Calculated properties

Formula & System & Functional & Remark & Bader charge on W in the ground state [e] & Bader charge of W with the core hole (hole charge included) [e] \\
\hline
bare W(110) & surface W atom (bonded to 10 W, and to F and C of the adsorbate; 0.1 Å above the adsorbate-free surface's top heavy atom) beside reacted CF2 (split into CF (on W) and F (on W)), coverage 0.88 per nm² & r2SCAN on r2SCAN+rVV10 geometries & other products may be lower & 0.35 & -0.18 \\